DFT results

Formula  Symmetry  Case  Functional  Remark  Result  experiment
NiCoGeSi  P2₁  (100) surface, thickness t = 4.6 Å  GGA-PBE  -  vacuum work function 4.69 eV  -
Ga₃In₄As₇  P1  neutral Ga(As) defect (next to 1 Ga and 3 In), 28 atoms/cell  HSE06 hybrid DFT  doubtful: the step to a band edge, which was taken from another method's bands, may not hold here  calculated ε(lowest unoccupied) − ε(highest occupied) 0.000 eV  -
W₂S₃Se  P3m1  neutral V(Se) defect, pure-element reservoirs, 24-atom supercell  PBE+D3(BJ)  -  formation enthalpy 2.78 eV  -
TiSi₂O₆  C2  -  GGA-PBE  -  highest Gamma-point phonon wavenumber of the calculated cell 1086 cm-1; energy relative to the composition-weighted average of SiO₂ and TiO₂ in their P3121 forms 4.044 meV per atom  -
2H-GaSb  -  (10-10) surface, thickness t = 15.2 Å  r2SCAN+rVV10  -  electron affinity 4.03 eV  GaSb (F-43m): electron affinity 4.03 eV
CoIrGeSi  P2₁  neutral V(Si) defect, pure-element reservoirs, 32-atom supercell  GGA-PBEsol  -  formation enthalpy 1.83 eV  -
Cu₂CsI₃  Cmcm  Se(I) defect (5-fold site), 1/12 substitution  PBE0+D4  -  calculated largest energy gap near the Fermi level 2.368 eV; calculated ε(lowest unoccupied) − ε(highest occupied) 1.677 eV; total magnetization of the cell 1 Bohr magnetons; largest atomic spin magnetic moment 0.240 Bohr magnetons  -
NbTiBa₂O₆  P4/mmm  -  GGA-PBEsol  -  ΔHf -3.11 eV atom⁻¹  -